At the r2SCAN+rVV10 level, F8 Sc1 Ta1 [Pm-3m] shows a calculated direct gap Eg^dir of 3.76 eV. According to HSE06, Cu1 Na1 Se1 [P63/mmc] has a calculated direct gap Eg^dir of 1.15 eV.